Calculated properties

With PBE0@PBE, we obtain for a two-dimensional crystal of Bi2STe2 a theoretical Eg of 2.22 eV.